Simulation summary

AgZn2AlSe4 (I-42m) / HISS / m_e* 0.16 m₀